Calculated properties

r2SCAN predicts that NaLiTe2O6 (R3) has an average volume per atom of 12.5 Å^3/atom. LDA predicts that HgPbBi (P3m1) has an E_form of 0.05 eV per atom.